DFT results

α-cristobalite SiO2(101) terminated by 4.9 non-geminal single silanol groups per nm², reaction Co(CO)3(NO) → Co(CO)2(NO)* + CO (neutral ligand's displacement), A = 1.63 nm² per surface cell by r²SCAN+rVV10 → d(Co–O) at the TS (bond formed) 2.25 Å, TS bond length of the Co–C bond that is cleaved 2.68 Å, lower bound on the imaginary frequency of the transition state 135 cm-1